At the BLYP level, a neutral vanadium vacancy (14-fold site) in V6Al2C [Immm, no. 71] (cell size N_atoms = 36) shows a DOS near EF (about ±0.4 eV) of 0.855 states/eV per atom. According to r2SCAN, an iridium-for-ruthenium substitution (site 2 of 3) in La2Ru3CoGa4 [C222, no. 21] (on 1 of 9 sublattice sites) (remark: doubtful: the average over energy may be far from the value at the Fermi level itself, and can even change the other way) has a DOS near EF (about ±0.4 eV) of 0.586 states/eV per atom. At the HSE12s level, a carbon-for-nitrogen substitution in SrLaRh2N2 [P-4m2, no. 115] (on 1 of 8 sublattice sites) shows a DOS near EF (about ±0.4 eV) of 0.259 states/eV per atom. At the PBEsol level, a chromium-for-iron substitution (site 2 of 2) in MnFe3Al4 [P4/mmm, no. 123] (on 1 of 12 sublattice sites) shows a DOS near EF (about ±0.4 eV) of 0.989 states/eV per atom, an electron spin polarization in an energy window around EF of -50.87 %, a net μ_spin per cell of 17.27 Bohr magnetons and a maximum spin magnetic moment on a single atom of 2.356 Bohr magnetons. According to PBEsol, TiMnFePt [F-43m, no. 216] has a DOS near EF (about ±0.4 eV) of 0.624 states/eV per atom, an electron spin polarization in an energy window around EF of 26.21 % and a maximum spin magnetic moment on a single atom of 3.305 Bohr magnetons. At the r²SCAN+SOC level, neutral interstitial gold in Sr2AuZn3 [Fmmm, no. 69] (cell size N_atoms = 36) shows a DOS near EF (about ±0.4 eV) of 0.580 states/eV per atom. According to HSE06, a neutral niobium-on-tungsten antisite in Nb2WMo [P4/mmm, no. 123] (cell size N_atoms = 32) has a DOS near EF (about ±0.4 eV) of 0.622 states/eV per atom. According to PBEsol, a platinum-for-gold substitution (site 4 of 4) in Au4In3Sn3 [P3m1, no. 156] (25% Pt doping) has a DOS near EF (about ±0.4 eV) of 0.348 states/eV per atom. At the optPBE-vdW level, Ti3Fe8Al [P3m1, no. 156] (remark: doubtful) shows a DOS near EF (about ±0.4 eV) of 1.018 states/eV per atom, an electron spin polarization in an energy window around EF of -2.94 % and a maximum spin magnetic moment on a single atom of 1.745 Bohr magnetons. According to PBEsol, Ru substituting for Fe in L12 Fe3Pt [Pm-3m] (1 in 24) has a DOS near EF (about ±0.4 eV) of 1.271 states/eV per atom, an electron spin polarization in an energy window around EF of -17.27 %, a net μ_spin per cell of 59.87 Bohr magnetons and a maximum spin magnetic moment on a single atom of 2.688 Bohr magnetons. According to SOGGA, La6GeSe5 [C2/m, no. 12] has a DOS near EF (about ±0.4 eV) of 0.515 states/eV per atom. According to r2SCAN, neutral hydrogen at an interstitial site in Ti2TaB6 [P-31m, no. 162] (cell size N_atoms = 27) has a DOS near EF (about ±0.4 eV) of 0.220 states/eV per atom. At the r2SCAN level, YFe2CoC [P4/mmm] (remark: doubtful) shows a DOS near EF (about ±0.4 eV) of 0.657 states/eV per atom, an electron spin polarization in an energy window around EF of -28.03 % and a maximum spin magnetic moment on a single atom of 2.104 Bohr magnetons. According to r²SCAN+D3(BJ)-ATM, a chlorine-for-boron substitution in Hf2Ru6B [Fm-3m, no. 225] (on 1 of 4 sublattice sites) has a DOS near EF (about ±0.4 eV) of 0.884 states/eV per atom. According to HSEsol, a neutral silver-on-aluminum antisite (next to 8 Al and 4 Ti) in TiAgCuAl9 [P4mm, no. 99] (cell size N_atoms = 24) has a DOS near EF (about ±0.4 eV) of 0.347 states/eV per atom. According to PBEsol, a neutral aluminum-on-manganese antisite in TiMnAl2 [P4/mmm, no. 123] (cell size N_atoms = 32) has a DOS near EF (about ±0.4 eV) of 0.745 states/eV per atom, an electron spin polarization in an energy window around EF of -22.48 %, a net μ_spin per cell of 16.17 Bohr magnetons and a maximum spin magnetic moment on a single atom of 2.336 Bohr magnetons.